Calculated properties

rhombohedral Pb2ZrTiO6 (R3m, no. 160), molybdenum-on-lead substitution (Mo_{Pb}), Wyckoff 3a site, 9-fold coordinated by O, mean neighbour distance 2.77 Å
functional: r²SCAN with HSE06 band edges
remark: a lower state may be missing; less sure for a partly filled d or f shell; the host's gap is unsure
trap level Et − Ev (4+/3+): 1.84 eV
trap depth Ec − Et (4+/3+): 2.03 eV
trap level Et − Ev (3+/2+): 2.11 eV
trap depth Ec − Et (3+/2+): 1.77 eV
trap level Et − Ev (2+/+): 2.43 eV
trap depth Ec − Et (2+/+): 1.45 eV

clean NiAl(110) slab, C atom (in C2H3O; bonded to O and C, and to Ni of the surface) of reacted acetic acid (split into C2H3O (on Al and Ni) and OH (on Al and Ni)), adsorbate coverage of 1.08 per nm²
functional: RPBE ΔSCF on r²SCAN+rVV10 geometries
remark: not checked against measurements; other products may be lower
C 1s binding energy shift with respect to C bound to 2 O and another C in gaseous AcOH (adsorbate-free surface's work function added): -5.19 eV

the aqueous cleavage of the Si-N bond of SiF3-N(SiH3)2 (a cluster model of silicon nitride) by HO2⁻ (keeping its O-O bond), 3 further explicit waters, etchant at 1 mol/L, associative path
functional: ωB97M-V/C-PCM//B3LYP-D4
remark: this method missed its lab check; ωB97M-V's Si-N barriers are far below those from measured etch rates
maximum Gibbs energy rise from the reactants or any on- or off-path minimum to a later transition state at 25 °C: 78.9 kJ/mol
log10(k_Eyring/s⁻¹) per bond at 25 °C with 1 mol/L etchant: -1.0

a-GaZnO_x (Ga:Zn = 1:1)
functional: G₀W₀@r²SCAN
remark: a learned potential made the glass; larger cells give narrower gaps
calculated gap with band-tail states included: 3.60 eV

N2/β-Mo2N(001) (mixed Mo/N termination)
functional: RPBE//rev-vdW-DF2
remark: the same calculation in rev-vdW-DF2 missed its lab check
E_ads (negative if bound): -0.55 eV
reaction energy of formation from gaseous NH3 and gaseous H2: 1.06 eV

solid Sc(C5Me5)2(CH2SiMe3) (CH2SiMe3 has SMILES C[Si](C)(C)[CH2-]), crystal of discrete molecules packed in P21/c, 4 f.u. in the primitive cell
functional: r²SCAN+rVV10//rev-vdW-DF2
remark: the same calculation in rev-vdW-DF2 missed its lab check on differences between like compounds
electronic sublimation energy (no vibrational corrections): 144.8 kJ/mol
subl. enthalpy (298 K, ΔE_static − 2RT approximation): 139.9 kJ/mol

bare W(110), tetrakis(dimethylamido)hafnium adsorbed on a full inhibitor layer of methanethiol (bound by MeSH → CH3S* + ½ H2; 8.1 per nm²), 1.48 nm² cell, gas at 10 Pa
functional: transition-state theory on r²SCAN+rVV10
remark: not checked against measurements; with estimated vibrations
log10(equilibrium coverage) of the molecularly adsorbed species at 250 °C, as a fraction of sites and with reactions neglected: -8.4

slab of Al0.25Ga0.75N with Si3N4-covered polar faces, N atom (bonded to 3 Ga at 1.86 to 1.87 Å; 5.6 Å from the defect's centre; 0.8 Å into the Al0.25Ga0.75N from the interface at the N face (000-1) of Al0.25Ga0.75N) at an N vacancy (charge -1; 1.4 Å into the amorphous Si3N4 from the interface at the N face (000-1) of Al0.25Ga0.75N) in a stack
functional: PBEsol ΔSCF on HSE06 geometries
remark: atoms' shifts narrowly missed their lab check; one small model of the interface
final-state component of the N 1s CLS vs. the same atom in the defect-free cell: 0.03 eV

gaseous Sn(NEtMe)3, name: tris(ethylmethylamido)tin
functional: ωB97M-V without VV10//ωB97X-D3(BJ)
remark: not checked against measurements
mean static electronic polarizability volume α′: 29.5 Å^3

Cl dopant at the O site of amorphous Ga-Zn-O with cation ratio Ga:Zn = 1:5, where the host O had bonds of 1.84 Å to Ga and 1.96, 2.06 and 2.15 Å to Zn, Fermi level at the bottom of the conduction band, with respect to 1/2 Cl2 and 1/2 O2
functional: HISS
remark: a learned potential made the glass; not checked against measurements; one site in one model
ΔEf (charge +1): 2.44 eV

orthorhombic RhSi (Pnma, no. 62), rhodium-on-silicon antisite (Rh_{Si})
functional: PBEsol + dilute-defect thermodynamics with r²SCAN vibrations
remark: not checked against measurements
log10 of the equilibrium defect site fraction (per lattice site) at 400 °C, on-stoichiometry: -20.8
base-10 logarithm of the equilibrium number of defects per lattice site at 400 °C in off-stoichiometric material with 0.2 at.% excess rhodium: -2.7
base-10 logarithm of the equilibrium number of defects per lattice site at 400 °C in off-stoichiometric material with 0.2 at.% excess silicon: -38.7

tetragonal YNi4As2 (P42/mnm, no. 136), r2SCAN-relaxed structure
functional: LAK + Boltzmann transport with a constant mean free path
remark: not checked against measurements
transverse orbital magnetoresistance Δρ/ρ at Bλ = 100 T nm (averaged over three axes): 3.4 %
transverse orbital magnetoresistance Δρ/ρ at Bλ = 1000 T nm (averaged over three axes): 59 %
three-axis-averaged longitudinal orbital magnetoresistance at Bλ = 100 T·nm: 1.7 %
three-axis-averaged longitudinal orbital magnetoresistance at Bλ = 1000 T·nm: 25 %